Computed values

[HSE06 ΔSCF on r²SCAN geometries] Ge, fluorine–indium defect pair (F(i)–In(Ge)), at the measured lattice, charge 0, atom: Ge with 1 F at 1.85 Å and 3 Ge at 2.42 to 2.43 Å, 1.8 Å from the defect (remark: such values missed their lab check; one k-point can split like atoms by about 0.3 eV): Ge 2p core-level binding energy shift from the defect-free crystal = 0.71 eV
[HSE06 on r²SCAN geometries] amorphous gallium zinc oxide with an atomic Ga:Zn ratio of 2:1, O atom (bonded to 1 Ga and 2 Zn; 3.74 Å from the defect) at an O vacancy (charge 0; the missing O was bonded to 2 Ga and 1 Zn; nearest metals Ga at 1.5 Å, Ga at 1.6 Å, Zn at 1.6 Å, Zn at 3.7 Å and Ga at 3.8 Å) (remark: such values missed their lab check; a learned potential made the glass): C_Q(¹⁷O) = 6.61 MHz
[RPBE] isolated Re adatom on θ-TaN (0001) whose next N sites are all taken by NH, unreacted on the surface (remark: the same calculation in r2SCAN+rVV10 missed its lab check; rests on an intact structure that is metastable against reacting with the surface; an idealized termination): −E_ads, relative to the free atom (positive for stable adsorption) = 2.28 eV
[rev-vdW-DF2//r²SCAN+rVV10] amorphous SiO2 with 4.1 OH per nm², reaction O-H* + O-InEt2* → (O)2InEt* + C2H6 (later ligand exchange; following O-H* + InEt3 → O-InEt2* + C2H6; the grafted In is bonded to one O and one OH of the surface), 1.45 nm² cell (remark: r2SCAN+rVV10 missed its lab check on barriers; one patch of a glass that a learned potential made): activation energy = 1.31 eV, reverse barrier from the adsorbed products = 1.43 eV
[harmonic transition-state theory on rev-vdW-DF2] reaction Rh(EtCp)(cod)* → Rh(EtCp)* + cod* on Rh(211) precovered with 11.2 H per nm², 1.78 nm² cell, cod: 1,5-cyclooctadiene (remark: this method missed its lab check on clean surfaces' barriers; an adsorbate's ring lies on the surface, and has nearly left its metal; the barrier may be too high, as the path starts above the reactants' lowest state; a lower path, on which other bonds change too, may exist; DFT didn't follow the whole path; may be too fast, as any rise to the separated fragments isn't counted): log10 k_fwd (s⁻¹) at 200 °C = -2.3, log10 k_fwd (s⁻¹) at 300 °C = 0.4, log10 k_fwd (s⁻¹) at 400 °C = 2.3
[RPBE//rev-vdW-DF2] reaction Ru(MeCp)2* → Ru(MeCp)* + (MeCp)* on Ru(0001) precovered with 10.1 H per nm², periodic surface cell of 1.59 square nanometres (remark: the search may have missed a lower arrangement of the layer; DFT didn't follow the whole path; the reactant is unbound in this method, so this means little): intrinsic activation energy of the surface step, from the adsorbed reactant = 1.78 eV
[r²SCAN with semicore states] amorphous In-Ga-Zn oxide (In:Ga:Zn = 1:1:2), O atom (bonded to 2 Ga and 1 Zn at 1.86 to 1.99 Å), defect-free, quenched sample 8 (remark: such values missed their lab check; a learned potential made the glass): C_Q(¹⁷O) = 5.18 MHz
[HSE06] monoclinic HfO2 (P21/c), Ba on Hf's site next to N on O's site, in its lowest form at each charge (remark: not checked against measurements): hydrostatic strain-induced shift in formation energy for charge state q = +3 at ΔV/V = -1.5%, with EF at the valence band maximum = 316 meV, hydrostatic strain-induced shift in formation energy for charge state q = +3 at ΔV/V = +1.5%, with EF at the valence band maximum = -366 meV, change in defect formation energy at -2% biaxial strain in the (001) plane for charge state +3, with the Fermi level at the VBM = 447 meV, change in defect formation energy at +2% biaxial strain in the (001) plane for charge state +3, with the Fermi level at the VBM = -710 meV, change in defect formation energy at -1% strain under uniaxial stress along [100], charge state +3, Fermi level at the VBM = 17 meV, change in defect formation energy at +1% strain under uniaxial stress along [100], charge state +3, Fermi level at the VBM = -53 meV
[CCSD(T)//ωB97X-D3(BJ)] gas-phase dissociative electron attachment e⁻ + InMe3(NCMe) → InMe2(NCMe)⁻ (as loosely held pieces) + CH3, NCMe: acetonitrile (remark: not checked against measurements): thermodynamic threshold (T = 0 K) = 1.46 eV
[HSE06] α-Al2O3 (R-3c), zinc–carbon defect pair (Zn(Al)–C(O)), charge 0, spin 1/2, about C1 symmetry, nucleus: Al with 6 O at 1.83 to 1.98 Å, 2.89 Å from the atom with the most spin (remark: this charge is never the stable one): Voronoi atomic spin population ρ = 0.006 electrons, l = 0 projected spin population in the atom's PAW sphere = 0.002 electrons, p-projected spin magnetization within the atom's PAW sphere = 0.003 electrons, d-projected spin magnetization within the atom's PAW sphere = 0.001 electrons
[harmonic transition-state theory on r²SCAN+rVV10//rev-vdW-DF2] the reaction SiCl3OC(CH3)(CHC(CH3)(O))* → acac* + SiCl3* on Ni/Si-terminated NiSi(010) (axes b < a < c), acac: acetylacetonate (remark: the same calculation in rev-vdW-DF2 missed its lab check on barriers; a lower, chelated state may have been missed; the path may rise further; only an estimate, as no saddle converged): log10 k_fwd (s⁻¹) at 200 °C = 7.8, log10 k_fwd (s⁻¹) at 300 °C = 8.7, log10 k_fwd (s⁻¹) at 400 °C = 9.3
[harmonic transition-state theory on RPBE//rev-vdW-DF2] reaction ZrCp2Cl2* + H* → ZrCp2Cl* + HCl* on Si-terminated ZrSi2(021) (axes c < a < b) (remark: a lower path, on which other bonds change too, may exist; the barrier may be far too high, as the path may not begin at the reactant's lowest pose): log10 of the forward rate coefficient in s⁻¹ per surface site at 200 °C, for unit coverages of the reactants = -4.1, log10 of the forward rate coefficient in s⁻¹ per surface site at 300 °C, for unit coverages of the reactants = -1.1, log10 of the forward rate coefficient in s⁻¹ per surface site at 400 °C, for unit coverages of the reactants = 1.1, log10 of the reverse rate coefficient in s⁻¹ per surface site at 300 °C, for unit coverages of the reacting species = 9.7
[HSE06 on r²SCAN geometries] amorphous multicomponent oxide with In, Ga and Zn cations in a mole ratio of 1:2:1, Ga atom (bonded to 5 O; 2.52 Å from the defect) at interstitial H (charge -1; as a hydroxyl; nearest metals Ga at 2.5 Å, Ga at 2.5 Å, Ga at 2.8 Å, In at 2.8 Å and In at 3.0 Å) (remark: such values missed their lab check; a learned potential made the glass; it may ionize in a larger cell; metals trap two of the electrons, and in HSE06 such forms are almost never as stable as charge +1; includes a lasting rearrangement of the glass): ⁷¹Ga quadrupolar coupling constant C_Q = 24.0 MHz
[r²SCAN ΔSCF on r²SCAN+rVV10 geometries] bixbyite-phase In2O3(111) after hydroxylation, with 3.4 OH/nm² in bridging positions, Si atom (in C3H9Si; bonded to 3 C, and to O of the surface) of reacted SiMe3Cl (split into C3H9Si (on O) and Cl (on In)), adsorption density 0.56 nm⁻² (remark: its lab check passed, but had no case like this; other products may be lower): binding energy Eb of the silicon 2p3/2 level with respect to the vacuum level of the surface without adsorbates (calibrated to one measured line) = 104.26 eV
[HSE06] substitutional N on an O site with added H near the amorphous HfO2/amorphous InGa3Zn2O8 interface, 2.3 Å into the a-InGa3Zn2O8 from interface 1 (remark: one site in one model; shallow levels aren't counted; the passivant doesn't stay bonded at the defect; includes a wider rearrangement of the stack; a more oxidized form may be more stable; its depth differs with its charge): energetically favored charge state with the Fermi level at the top of the valence band of amorphous InGa3Zn2O8 = 6 e, defect charge state with the Fermi level at the conduction band edge of amorphous InGa3Zn2O8 = 0.00 e
[r²SCAN on HSE06 geometries] AlN (aluminum nitride), sulfur–germanium defect pair (S(N)–Ge(Al)), charge -1, spin 1/2, about Cs symmetry, nucleus: N with 4 Al at 1.86 to 1.92 Å, 3.11 Å from the atom with the most spin, mean of 2 alike (remark: in a test radical the isotropic part was over 25% off the all-electron value): isotropic ¹⁴N hfcc = 9.14 MHz, ¹⁴N anisotropic hyperfine constant b (A∥ = a + 2b) = 0.81 MHz
[r²SCAN+rVV10] vacuum-separated Hf0.5Zr0.5O2 (001) slab containing 6 cation planes and constructed from the tetragonal structure (space group P42/nmc), Miller indices referred to a 3.6 × 3.6 × 5.2 Å cell, alternating Hf and Zr planes, 1 O adsorbed as peroxide per 26 Å² cell on each surface (remark: not checked against measurements; it may have no barrier to the lower form; only metastable): surface energy γ (mean of both faces, relative to the crystal and free O2 at 0 K) = 1.66 J m⁻², E_form from bulk monoclinic P21/c and free molecular O2 at 0 K = 536.6 meV per cation, excess energy over the most stable geometry identified for the same slab = 13 meV per cation, size of the vacuum-level shift from one face to the other = 0.00 eV
[RPBE//rev-vdW-DF2] CH3C(CH2)CH3* → CH3C(CH2)CH2* + H* step on a η2-CuAl(001) slab with Al/Cu termination, Miller indices referred to axes b < c < a (remark: not checked against measurements): reaction energy at infinite separation of the adsorbed species = -0.03 eV
[LC-ωPBE-D3(BJ)/SMD//B3LYP-D4] Si-C scission in Si(OH)3-CF3 by H3O⁺-mediated hydrolysis in water, modelling a low-k film before or after plasma exposure, associative pathway, 3 additional explicit waters, etchant concentration 1 mol/L (remark: this method missed its lab check; the change with temperature is unreliable; probably too high, as the hydronium must stay beside the bond): decadic logarithm of the Eyring–Polanyi rate per bond in s⁻¹ at 80 °C with etchant at 1 mol dm⁻³ = -12.7, decadic logarithm of the Eyring–Polanyi rate per bond in s⁻¹ at 160 °C with etchant at 1 mol dm⁻³ = -10.2
[harmonic transition-state theory on RPBE//rev-vdW-DF2] surface Co(CH2CHCH2)(CO)3 splitting into Co(CH2CHCH2)(CO)2 and CO, all adsorbed, on Co/Si-terminated CoSi(100) precovered with 2.6 CH2CHCH2 per nm², periodic surface cell of 1.56 square nanometres (remark: the barrier may be too high, as the path starts above the reactants' lowest state; may be too fast, as any rise to the separated fragments isn't counted; the reactant is unbound in this method, so this means little): log10 k_fwd (s⁻¹) at 200 °C = 7.4, log10 k_fwd (s⁻¹) at 300 °C = 8.5, log10 k_fwd (s⁻¹) at 400 °C = 9.3
[RPBE at r²SCAN's lattice] cubic Y2O3 (Ia-3), Si on Y's site next to a vacancy of O, charge -1, C1 symmetry, local vibrational mode: the 2nd highest of 2 (remark: its lab check passed, but had no case like this): mode frequency (harmonic) = 679 cm^-1
[r2SCAN] O interstitial near the interface between Al2O3 and As-terminated In0.5Ga0.5As(001), 0.0 Å into the amorphous Al2O3 from interface 1, the upper As-terminated (001) face of In0.5Ga0.5As against Al2O3, bonded to 2 Al + 1 Ga at charge 0, bonded to 2 Al at charge -2 (remark: one site in one model; shallow levels aren't counted; the defect moves or rebonds away from this site): sole stable charge state within the In0.5Ga0.5As band gap = 0.00 e
[LAK on r²SCAN geometries] amorphous multicomponent oxide with In, Ga and Zn cations in a mole ratio of 2:3:1, O atom (bonded to 1 In and 2 Ga; 3.31 Å from the defect) at interstitial H (charge +1; as a hydroxyl; nearest metals Ga at 2.5 Å, In at 2.6 Å, Zn at 2.7 Å, In at 2.8 Å and Ga at 2.8 Å) (remark: such values missed their lab check; a learned potential made the glass; the sign means little, as η is near 1): C_Q(¹⁷O) = -5.10 MHz
[B3LYP-D4/C-PCM] intermediate in the aqueous oxidation of the Si-Ge bond of SiH2-Ge on an edge of a ten-atom cage cut from silicon and capped with H, as on a (100) face, with Si elsewhere (a cluster model of SiGe) by H2O2, 3 further explicit waters, etchant at 1 mol/L, multistep oxidation; at this point: adduct: Si–Ge(leaving group) distance = 2.555 Å, new Si–O bond length = 1.926 Å, new bond–leaving group bond angle = 169 °
[DD-PBE0 on r²SCAN geometries] single Ti impurity in porous organosilicate glass (SiCOH) with methyl groups numbering two-thirds of the Si atoms, averaged over the lowest-energy site in each cell (remark: not checked against measurements; the glass is a bond-switching model; this method may prefer other sites): donor level (1+/0) above Ev = 6.67 eV
[HISS] oxygen-vacancy–sulfur complex near the interface of an amorphous HfO2 film on amorphous SiO2, 0.3 Å into the a-HfO2 from interface 1 (remark: one site in one model; a metastable level in HSE06; the same calculation in HSE06 missed its lab check): thermodynamic charge-state transition energy (+1/0) measured from the valence band top of amorphous HfO2 = 1.38 eV
[r²SCAN-D4//ωB97X-D3(BJ)] HfH3I + SiH4 → HfH4 + SiH3I (gas-phase ligand exchange) (remark: not checked against measurements): heat of reaction ΔH at 298 K = 131.6 kJ/mol
[HSE06] Si vacancy close to the interface between pseudomorphic Si and the underlying Si0.75Ge0.25(001), 7.4 Å into the Si from interface 1, at a site bonded to 4 Si (remark: one site in one model; this method missed its lab check): defect transition level (0/-1) above EV of Si0.75Ge0.25 = 0.53 eV, distance below the Si0.75Ge0.25 CBM of the Fermi level at which charge states 0 and -1 have equal formation energy = 0.48 eV, (0/-1) charge transition level above the Si VBM = 0.69 eV, energy from the 0/-1 defect level up to the conduction band minimum of silicon = 0.29 eV, defect transition level (-1/-2) above EV of Si0.75Ge0.25 = 0.77 eV, distance below the Si0.75Ge0.25 CBM of the Fermi level at which charge states -1 and -2 have equal formation energy = 0.24 eV
[RPBE on r²SCAN geometries] Y on Zr's site in amorphous Zr41Si11N48, mean over sites (remark: not checked against measurements; a learned potential made the glass; some hops don't start from their lowest state; some hops differ from the host atom's; sites were chosen for an easy hop of the host's atom): attractive interaction energy with a neighbouring Zr vacancy (negative if repulsive) = 0.13 eV, vacancy-hop activation energy relative to Zr self-diffusion (migration barrier difference minus binding energy) = -0.65 eV
[HSE06] 4H-SiC (P63mc), Cl on C's site next to vanadium (V, which isn't a vacancy) on Si's site, 4H polytype, charge +2, spin 1, on the quasi-cubic site of C and the quasi-cubic site of Si, about C3v symmetry, nucleus: Cl with 3 Si at 2.29 Å and 1 V at 2.35 Å, part of the defect, 2.35 Å from the atom with the most spin (remark: the isotropic part lacks core polarization; in a test radical the isotropic part was over 25% off the all-electron value): smallest-magnitude principal component of A(³⁵Cl) = -6.87 MHz, chlorine-35 hyperfine interaction principal value of second-largest magnitude = -6.87 MHz, ³⁵Cl A-tensor eigenvalue with the largest absolute value = -8.73 MHz
[LC-ωPBE-D3(BJ)/SMD//B3LYP-D4] transformation of Si(OH)3(OSc(OH)2(H2O)) into Si(OH)4 and ScCl(OH)2(H2O) by reaction with HCl under aqueous conditions, solutes in molecular (undissociated) form, 1 M in pure water, implicit solvation only (remark: checked against only a few measurements): reaction Gibbs energy ΔrG at 25 °C = -49.2 kJ/mol
[LAK with a full core hole on r²SCAN geometries] amorphous multicomponent oxide with In, Ga and Zn cations in a mole ratio of 2:1:3, O atom (neighbours Ga at 1.85 Å (which has 4 O), In at 2.22 Å (5 O), In at 2.34 Å (6 O)), quenched, defect-free, sample ID 1, 1 eV broadening applied, energy calibrant: measured ZnO peak (remark: such values missed their lab check; a learned potential made the glass): leading-edge position of the O K-edge XAS at σ_abs = 0.25 Mb = 531.22 eV, centroid energy of the O K-edge absorption spectrum between 528 and 548 eV = 538.16 eV, energy position of peak 1 of 4 in the O K-edge X-ray absorption near-edge structure = 532.7 eV, O K-edge XAS peak position (peak 2 of 4) = 537.2 eV, O K-edge photoabsorption peak location (no. 3 of 4) = 538.7 eV, O K-edge XANES peak energy (peak 4 of 4) = 544.5 eV